First-principles data

compound  system  method  remark  O K-edge XAS onset shift vs. the same atom in the defect-free structure [eV]  O K-edge absorption centroid shift relative to the same atom without the defect [eV]
amorphous InGaZnO4  O atom (of a hydroxyl; neighbours Zn at 1.95 Å (which has 4 O), In at 2.11 Å (6 O), In at 2.41 Å (6 O); H at 0.979 Å; 0.98 Å from the defect) at interstitial H (charge +1; as a hydroxyl; nearest metals Zn at 2.3 Å, Zn at 2.5 Å, In at 2.5 Å, In at 2.6 Å and In at 2.8 Å)  r2SCAN with a full core hole  such values missed their lab check; a learned potential made the glass  1.94  0.95